Calculations on rhombohedral ordered Mg$_{0.8}$Cd$_{0.2}$S [R3m, #160] with r2SCAN yield a shear modulus of 20 GPa and a Young's modulus of 54 GPa.
Calculations on CuGeAsS [R3m] with r2SCAN yield a shear modulus of 40 GPa and a Young's modulus of 102 GPa.
With r2SCAN, we obtain for trigonal Zr$_2$O [P312, #149] a shear modulus of 83 GPa and a Young's modulus of 214 GPa.
Calculations on PbTbCuSe3 [Pnma] with r²SCAN+rVV10 yield a shear modulus of 27 GPa and a Young's modulus of 70 GPa.
Calculations on tetragonal ordered Ba$_{0.75}$Sr$_{0.25}$ZrO$_3$ [I4/mmm, #139] with r²SCAN+rVV10 yield a shear modulus of 93 GPa and a Young's modulus of 235 GPa.
With r2SCAN, we obtain for rhombohedral Al$_4$Co$_5$Mn [R-3m, #166] a shear modulus of 118 GPa and a Young's modulus of 293 GPa.
With r²SCAN+rVV10, we obtain for tetragonal CuPtNa [P4/nmm, #129] a shear modulus of 13 GPa and a Young's modulus of 36 GPa.
With r²SCAN+rVV10, we obtain for olivine-type SnMg$_2$S$_4$ a shear modulus of 29 GPa and a Young's modulus of 75 GPa.
Calculations on orthorhombic Ca$_4$NF$_5$ [Immm, #71] with r²SCAN+rVV10 yield a shear modulus of 44 GPa and a Young's modulus of 110 GPa.
With r2SCAN, we obtain for orthorhombic AlOs$_2$Ho$_2$ [Immm, #71] a shear modulus of 40 GPa and a Young's modulus of 109 GPa.
With r²SCAN+rVV10, we obtain for trigonal TiAgLiF$_6$ [P-31c, #163] a shear modulus of 16 GPa and a Young's modulus of 42 GPa.
Calculations on RbZnAuS2 [Cmme] with r²SCAN+rVV10 yield a shear modulus of 11 GPa and a Young's modulus of 29 GPa.